{"formula": "hexagonal Hf2N2S", "sg": "P63/mmc, no. 194", "case": "-4.5% biaxial strain in the (0001) plane, other dimensions held", "xc": "PBEsol", "electron effective mass [m0]": 0.39}